PBEsol run on P diffusion along the Σ5 (210)[001] symmetric tilt grain boundary in fcc Ir (remark: the same calculation in r2SCAN missed its lab check) finished: energy of the substitutional P above the most stable state of P there = 0.00 eV, energy of the pair of substitutional P and a vacancy on Ir sites above the most stable state of P there = 1.05 eV, energy of the P interstitial or interstitialcy above the most stable state of P there = 0.33 eV
RPBE run on P transport along the Σ11 (113)/[1-10] symmetric tilt grain boundary in face-centred cubic Rh (remark: the same calculation in r2SCAN missed its lab check) finished: energy of the substitutional P above the most stable state of P there = 0.21 eV, energy of the pair of substitutional P and a vacancy on Rh sites above the most stable state of P there = 1.19 eV, energy of the P interstitial or interstitialcy above the most stable state of P there = 0.00 eV